Computed values

| crystal | symmetry | system | method | remark | result | experiment |
|---|---|---|---|---|---|---|
| ScLa3 | P63/mmc, no. 194 | (0001) surface plane, d_slab = 5.7 Å | DFT-LDA | - | WF 3.64 eV | - |
| In2AlPAs2 | P3m1 | - | PBEsol0 | - | calculated widest band gap in the vicinity of the Fermi level 1.702 eV; calculated occupied-unoccupied gap 1.702 eV | - |
| hcp Co | P63/mmc | (0001) surface, 14.1 Å film | GGA-PBE | - | specific surface energy 2.13 J/m² | Co (β (HCP), P63/mmc): mean surface energy = 2.1 J/m² |
| lautite (CuAsS) | Pnma | P substituting for S, 1 in 8 | r2SCAN+SOC | doubtful: it includes the strain energy of another functional's geometry | substitution energy 0.75 eV | - |